DFT results

molysite (iron(III) chloride) | rVV10 (remark: not the ground state) | maximum spin magnetic moment on a single atom 3.813 Bohr magnetons [observed: ordered moment = 4.3 μB (for Fe, 4.2 K)]
Mg10CdPb (P-62m) | MACE-MPA-0 (machine-learned potential) (remark: without LO-TO splitting) | highest optical phonon frequency at Γ 223 1/cm
GaAl3PAs3 (Cm) | HSE06@PBE | calculated Eg^dir 2.150 eV
InPb4Te5 (I4/mmm) | DFT (PBE) (remark: doubtful: it includes the strain energy of another functional's geometry) | ΔHf -0.36 eV per atom
sodium bismuth sulfide (R-3m), neutral Na on the Bi site (Na_Bi), 28-atom cell | DFT (PBEsol) | cell spin magnetic moment 0.009 Bohr magnetons | maximum spin magnetic moment on a single atom 0.000 Bohr magnetons
ordered Mg0.8Cd0.2S (I-4m2), (100) facet, 4.0 Å film | PW91 | EA 2.94 eV
ordered Ga0.25Al0.75N (Cm) | PET-OMAD-S (machine-learned potential) | average volume per atom 10.7 A^3/atom
K3Li3PAs (R3m) | HSE06 hybrid DFT | calculated largest Eg near the Fermi energy 1.834 eV | calculated HOMO-LUMO gap 1.834 eV